Crystal	System	Theory	Remark	Mean length of the stretching bonds [Å]
α-cristobalite SiO2(101) with 4.9 single silanols per nm²	band of the Si-O stretch of OH bonded to Hf and Si (one mode per cell) at the reacting site after the step O-HfCl3* + glycol → O-HfCl2(OCH2CH2OH)* + HCl (earlier: HfCl4 binds at O-H and loses Cl as HCl), 1.6 nm² cell	DFT-PBEsol	another conformer than in r2SCAN+rVV10; the product may have lower forms	1.685